First-principles data

ScNi₄B (P6/mmm) / r2SCAN / net magnetization: 0.00 μB/atom
Ta3Te2 (I4/mmm) / r2SCAN+rVV10 / current spin polarisation (positive for majority spin): 0.0 % / root-mean-square band velocity at EF: 5.98 10⁵ m/s / minimum directional plasma frequency: 1.76 eV / ρ × λ: 17.0 10⁻¹⁶ Ω m² / minimum ρλ over the transport axes: 12.3 10⁻¹⁶ Ω m² / ρλ along the worst axis: 74.3 10⁻¹⁶ Ω m²
Li₂CaRh (Fm3̄m) / r2SCAN, for the best-conducting or the mean polarisation (remark: above a zero of ε1 at 0.71 eV that is too damped to count) / ħω_p of the lowest plasmon (most conductive polarisation or polarisation average): 4.57 eV
Rb₂HfSb₂O₆ (R3̄m) / HSE06 / V/N: 18.6 A^3/atom
NaTaSeF₄ (Pm) / r2SCAN+rVV10 / ΔEf: -2.81 eV atom⁻¹
SbOF (Pbcm) / r2SCAN+D4 / theoretical density: 5.12 g/cm3 / energy relative to competing phases: 53 meV/atom
Ba2OI2 (Ibam) / r2SCAN+rVV10 / calculated Kane parameter Ep for the transition across the lowest direct bandgap: 0.00 eV
Cu₂BeI₄ (I4̄2m) / r2SCAN+rVV10 / ΔEf: -0.37 eV atom⁻¹
Bi2InS4Cl (C2/m) / optB86b-vdW / V/N: 23.3 A^3/atom
Tl₂(C₃H₆)(B₁₂H₁₂) (P1) / HSE06 / calculated band gap: 5.51 eV
CsYMo₂O₈ (P2/c) / HSE06 / static relative permittivity: 10.7
rhombohedral LaAlO₃, temperature: 400, grain: 20 / Boltzmann equation in r2SCAN / average κL at 400 K (BTE, r2SCAN): 7.73 W m-1 K-1 / r2SCAN BTE phonon thermal conductivity κph in the direction of poorest heat conduction at 400 K: 7.27 W m-1 K-1 / max/min LTC anisotropy at 400 K (DFT-r2SCAN + BTE): 1.19 / r2SCAN BTE mode-averaged phonon linewidth normalized by frequency at 400 K: 2.9 % / fractional contribution of intermode tunnelling to κph at T = 400 K from the phonon Boltzmann equation in r2SCAN: 11 % / average lattice thermal conductivity at 400 K for a grain size of 20 nm (BTE, r2SCAN): 5.88 W m-1 K-1
RaW₃P₃ (P6₃/m) / r2SCAN / ΔEf: -0.45 eV atom⁻¹
NaNbN₂ (P2₁/c) / r2SCAN / V/N: 12.3 A^3/atom
Cs₂Ag₃BH₄ (R3m) / r2SCAN+rVV10 / smallest principal plasma frequency ħω_p: 0.25 eV / solar absorptance of a flat surface: 42 % / −ε′/ε″ (633 nm): 1.11 / reflectance (633 nm): 61 % / daylight transmittance at a film thickness of 10 nm: 89 % / polarization-dependent reflectance difference (633 nm): 68 points
Mg3Hg2 (P4/mbm) / r2SCAN / theoretical density: 7.28 g/cm3 / energy relative to competing phases: 29 meV/atom / cohesive energy: 1.41 eV atom⁻¹ / DOS at EF: 0.31 per eV per atom